Calculated properties

Task: estimate the PBEsol result for Na5Cl3Br2 [C2/m].
Answer: calculated band gap 4.46 eV

Task: estimate the PBE result for a 4H-SiC(10-10) slab (10.7 Å film, hydrogen-capped).
Answer: surface energy relative to the bulk and H2 molecules -0.078 J/m²

Q: What does SevenNet-0 (machine-learned potential) give for a S dopant on a N site (next to 3 Mg and 1 Sn) in MgSnN<sub>2</sub> [R3m, rhombohedral] (1 in 14)?
A: The substitution energy is -1.36 eV.

Q: What does HSE06@PBE give for GaAlB<sub>2</sub>N<sub>4</sub> [Amm2, orthorhombic]?
A: The calculated widest gap near the Fermi level is 4.475 eV and the calculated gap between filled and empty levels is 4.475 eV.

Q: What does PBE+D3(BJ) give for a sheet of beta-GaS [P63/mmc] (2 layers)?
A: The mean distance to the nearest neighbour is 2.342 Å, the height between the outermost atoms is 12.36 Å and the mean spacing of the layers is 7.727 Å.

Q: What does PBE+D3(BJ) give for a neutral vacant In site in InN [F-43m, cubic] (32-atom cell, N-rich) (remark: doubtful: it includes the strain energy of another functional's geometry)?
A: The defect formation energy is 6.49 eV.

Task: estimate the MACE-MPA-0 (machine-learned potential) result for a neutral vacant N site (next to 3 Ge and 1 Mg) in MgGeN<sub>2</sub> [P3m1, trigonal] (36-atom cell, from the pure elements).
Answer: defect formation energy 1.70 eV

Q: What does LDA give for an In dopant on a Si site in 2H-SiGe (5.56% In)?
A: The lattice constant a is 3.894 Å, the lattice constant c is 6.430 Å, the mean distance from the doped site to its 4 nearest neighbours is 2.534 Å and the change in volume per atom is 1.412 %.

Q: What does r2SCAN+rVV10 give for an In dopant on a Si site in MgZnSiO<sub>4</sub> [Imma, orthorhombic] (1 in 8)?
A: The net spin moment of the cell is 1 μB and the largest spin moment on one atom is 0.056 μB.

Task: estimate the r2SCAN result for a Ba dopant on a Cs site in rocksalt CsCl [Fm-3m, cubic] (1 in 16).
Answer: substitution energy 0.77 eV

Q: What does PBE give for a Co<sub>2</sub>FeAl(110) slab [P4/mmm, tetragonal] (8.1 Å film)?
A: The work function is 4.76 eV.

Task: estimate the PBEsol result for In3GaSb4 [P-43m].
Answer: bulk modulus 45 GPa